Crystal; Space group; Method; Result
Ag₂PdY; Cmcm; r²SCAN; "width of hyperbolic range 0.00 eV; mean interband ε2 from 800 to 2500 nm 36"
In₇Ag₅Ba; Imm2; r²SCAN; resistivity times mean free path along worst axis 21.4 ×10⁻¹⁶ Ω m²